Within DFT-PBEsol, TaVIr2O8 (Immm) (+1% biaxial strain in the (001) plane, other dimensions held) (remark: without LO-TO splitting) is found to have a top optical phonon of 778 cm-1. orthorhombic Pt$_2$MoW (No. 25) was studied in sX-LDA, where its calculated band gap equals 0.00 eV. Within MS1, hexagonal silver(III) fluoride (AgF$_3$) (No. 182) is found to have a volume of 14.0 Å³/atom. Within r²SCAN+D3(BJ)-ATM, rhombohedral HfZnO$_3$ (No. 148) is found to have a static permittivity of 19.2. tetragonal In$_2$Ni$_3$W (No. 123) (lattice fixed to that of WNi$_3$Mg$_2$) was studied in DFT-r2SCAN (remark: without LO-TO splitting), where its top optical phonon equals 255 cm-1. ScNi (Pm-3m) was studied in PET-OMAD-S (machine-learned potential) (remark: without LO-TO splitting), where its top optical phonon equals 201 cm-1. tetragonal HgBa$_4$ (No. 87) was studied in PET-OMat-S (machine-learned potential), where its elastic constant C44 equals 6.60 GPa and its Poisson's ratio (Hill average) equals 0.266. L12 AgCu$_3$ (No. 221) was studied in DFT-PBEsol, where its phonon-limited resistivity at 300 K equals 2.5 μΩ cm. Within DFT-r2SCAN, tetragonal AlNi$_2$AgO$_4$ (No. 121) (under biaxial strain of +1.2% in the (110) plane) is found to have a calculated band gap of 0.62 eV. Within LAK, orthorhombic Mg$_5$Hf (No. 65) (remark: doubtful: it includes the strain energy of another functional's geometry) is found to have an energy of formation of 0.12 eV/atom. Within GAM, Y2LiSn (P4/mmm) (remark: doubtful: it relaxed to a cell whose proportions differ from the given one's by over 8%) is found to have a density of states within about 0.2 eV of the Fermi level of 0.838 states/eV per atom, a mean Fermi velocity of 3.270 10⁵ m/s, a Drude plasma energy (mean over directions) of 3.482 eV, a Drude plasma energy (in the basal plane) of 3.536 eV, a Drude plasma energy (along c) of 3.371 eV and a resistivity times mean free path, ρλ (mean over directions) of 16.46 10⁻¹⁶ Ω m². Within DFT-HSE06, PtRh2 (P-3m1) (on the lattice of PtPd2) is found to have a calculated band gap of 0.00 eV. orthorhombic MgHgCd$_2$S$_4$ (No. 25) was studied in DFT (LDA), where its energy of formation equals -0.79 eV/atom. tetragonal Ga$_2$AuPdCa (No. 119) was studied in r²SCAN-L (remark: doubtful: it includes the strain energy of another functional's geometry), where its energy of formation equals -0.60 eV/atom. Within MACE-MPA-0 (machine-learned potential), cubic lead diselenide (PbSe$_2$) (No. 205) is found to have a volume of 32.0 Å³/atom. trigonal GaBaPO (No. 156) was studied in DFT-PBEsol, where its hole mass (harmonic mean over directions) equals 0.239 m_e, its shear modulus (Hill average) equals 31.17 GPa, its Young's modulus (Hill average) equals 80.86 GPa, its elastic constant C11 equals 121.1 GPa and its elastic constant C12 equals 44.37 GPa.